Formula, Space group, Functional, Remark, Electronic DOS in a window of about ±0.4 eV centered on the Fermi energy [states/eV per atom]
tetragonal Sc4MoAl3, "I4/mmm, no. 139", revTPSS, "doubtful: the average over energy may be far from the value at the Fermi level itself, and can even change the other way", 0.673
cubic CaLaPt4, "F-43m, no. 216", r2SCAN+SOC, -, 0.570